Rb2LiCoBr6 [P-3m1] / r²SCAN+U+rVV10 / field gradient Vzz (Rb) 1.46 ×10²¹ V/m² / field gradient's asymmetry (Rb) 0.11 / quadrupole coupling size (Rb) 4.72 MHz / highest NQR line (Rb) 2.37 MHz / field gradient Vzz (Li) 0.027 ×10²¹ V/m² / field gradient's asymmetry (Li) 0.10
Ti₄ScBiBa₄O₁₅ [Cmmm] / DFT (r2SCAN) / nearest neighbours (Ti–O) 1.91 Å / nearest neighbours (Sc–O) 2.00 Å / nearest neighbours (Bi–O) 2.76 Å / nearest neighbours (Ba–O) 2.81 Å
PuBa₂PoO₆ [C2/m] / DFT (r2SCAN) / hole mass (at 10° from the normal to the bc plane) 1.2 m_e / hole mass (at 10° from c) 3.7 m_e / hole mass (along b) 3.7 m_e
Sn₂La₈Ge [C2/m] / DFT (r2SCAN) / states at the Fermi level per eV per atom of its element (La 5d) 1.09 / states at the Fermi level per eV per atom of its element (La 4f) 0.12 / states at the Fermi level per eV per atom of its element (Sn 5s) 0.022 / states at the Fermi level per eV per atom of its element (Sn 5p) 0.18 / states at the Fermi level per eV per atom of its element (Ge 4s) 0.023 / states at the Fermi level per eV per atom of its element (Ge 4p) 0.21